Computed values

Crystal; Symmetry; Case; Functional; Remark; Result
ZnGaInO4; #10; gallium-site cobalt, Ga and Zn ordered in rows, charge +1, spin 3/2, about Cs symmetry, nucleus: Zn with 4 O at 1.97 to 2.01 Å, 3.36 Å from the atom with the most spin, mean of 2 alike; HSE; "the ground state is unsure; the isotropic part lacks core polarization"; "⁶⁷Zn isotropic hyperfine interaction A_iso 1.16 MHz; ⁶⁷Zn anisotropic hyperfine constant b (A∥ = a + 2b) 0.38 MHz"
amorphous SiO2 with 4.1 OH per nm²; -; "reaction O-H* + Ru(tmm)(CO)3 → O-Ru(CO)3(tmm·H)* (Ru(tmm)(CO)3 = tricarbonyl(trimethylenemethane)ruthenium) at a full inhibitor layer of tris(dimethylamino)(methyl)silane (bound by SiMe(NMe2)3 + H* → SiC5H15N2* + C2H7N; 1.4 per nm²), less one molecule per cell,, 1.45 nm² cell, gas at 10 Pa"; transition-state theory on rev-vdW-DF2//r²SCAN+rVV10; "not checked against measurements; one patch of a glass that a learned potential made; the product can fall back, so it assumes a further step that takes 1 s; the slab has a lower form; with estimated vibrations"; "lg(r_net / s⁻¹) per site, competing pathways excluded, T = 150 °C -5.4; lg(r_net / s⁻¹) per site, competing pathways excluded, T = 250 °C -5.2; lg(r_net / s⁻¹) per site, competing pathways excluded, T = 350 °C -6.5"
fluorinated m-HfO2(-111) with 18.3 F/nm²; -; reaction Hf(dmae)* + F* + Hdmae(g) → Hf(dmae)2* + HF(g) (dmae = 2-dimethylaminoethoxide) at a top Hf atom (originally bonded to already come out onto the surface, 6.3 Å from its site, and has 6 F), for a reconstructed variant of the surface, lateral cell area 1.31 nm²; r²SCAN+rVV10; "not checked against measurements; includes a rearrangement of the surface; the last uptake includes an O atom's return to its site; the surface has many rebuilt forms, and lower ones may exist; the surface is metastable, as it has a lower form"; ΔE_uptake of the ligand -0.86 eV
RuCp2 adsorbed on Ru(10-15) precovered with 1.8 (Cp) per nm²; -; 1.69 nm² surface supercell; optB88-vdW//rev-vdW-DF2; the same calculation in rev-vdW-DF2 missed its lab check on clean surfaces; E_ad (negative = bound) -2.03 eV